Calculated properties

Within HSE06, Al4 W1 in Cm, no. 8 is found to have a density of states within about 0.4 eV of the Fermi level of 0.250 states/eV per atom.
A cadmium-for-zinc substitution (Cd(Zn)) (next to 4 Hf, 4 Y and 3 Zn) in Hf3 Y2 Zn2 in R3m, no. 160 (1 out of 8) was studied in PBEsol, where its substitution energy equals 0.29 eV.
Within r2SCAN, a sodium-for-iron substitution (Na(Fe)) (next to 4 Fe and 4 Ge) in Fe3 Ge1 in Fm-3m, no. 225 (1 out of 24) is found to have a density of states within about 0.4 eV of the Fermi level of 0.652 states/eV per atom, a spin polarisation near the Fermi level of -48.30 %, a net spin moment of the cell of 56.37 μB and a largest spin moment on one atom of 2.768 μB.
Within MVS, Ru3RhPt2 in P3m1 is found to have a density of states within about 0.2 eV of the Fermi level of 1.038 states/eV per atom.
Within PBEsol, a neutral Cs vacancy in CsTlIn2I4 in P2/m (32-atom cell) is found to have a calculated widest gap near the Fermi level of 1.225 eV and a calculated gap between filled and empty levels of 0.112 eV.
The (010) surface of YbBr2 in Pnnm (10.1 Å film) was studied in sX-LDA (remark: 4f levels left out), where its electron affinity equals 3.14 eV.
A neutral silver interstitial (Ag(i)) in Ag3 Ba2 Mg1 Zn4 in P-4m2, no. 115 (supercell of 30 atoms) was studied in HSE06, where its density of states within about 0.4 eV of the Fermi level equals 0.467 states/eV per atom.
Within r2SCAN, a zirconium-for-titanium substitution (Zr(Ti)) in Mn1 Se4 Ti1 V1 in P1, no. 1 (1 out of 4) is found to have a net spin moment of the cell of 0.001 μB and a largest spin moment on one atom of 4.361 μB.
Within HSE06, a neutral missing silicon atom (v(Si)) (site 3 of 3) in Ge4 Si3 in I-4m2, no. 119 (Si-rich limit, 28-atom supercell) (remark: doubtful: it includes the strain energy of another functional's geometry) is found to have a defect formation energy of 3.13 eV.
Within r2SCAN, Ag1 Cu3 Ru2(010) surface in Amm2, no. 38 (3.8 Å thick film) is found to have a surface energy of 1.84 J/m².
Within r2SCAN, a neutral missing silver atom (v(Ag)) (next to 6 Ca and 3 Sr) in Ag2 Ca4 Sr1 in P2_1/m, no. 11 (supercell of 28 atoms) is found to have a density of states within about 0.4 eV of the Fermi level of 0.852 states/eV per atom.
Within r2SCAN-L, ordered Ta2.75Nb0.25Cr in Pm-3m, no. 221 (remark: doubtful: it includes the strain energy of another functional's geometry) is found to have an energy of formation of 0.11 eV per atom.
Within LDA, a neutral missing mercury atom (v(Hg)) in Hg1 Na2 Se2 in I4/mmm, no. 139 (supercell of 25 atoms) (remark: doubtful: the moment doesn't fit the electron count, so bands are partly filled on this k-mesh) is found to have a calculated widest gap near the Fermi level of 1.089 eV and a calculated gap between filled and empty levels of 0.000 eV.
Within PBEsol, Ca2 O3 Sc1(001) surface in Immm, no. 71 (9.9 Å thick film) is found to have a surface energy of 0.90 J/m².
Al substituting for Hg in Cd2HgZnTe4 in R3m (1 in 4) was studied in r2SCAN+D3(BJ) (remark: doubtful), where its substitution energy equals 0.13 eV.
Fe5 Si3 in I4/mcm, no. 140 was studied in PBEsol, where its lattice constant a equals 8.744 Å and its lattice constant c equals 4.549 Å.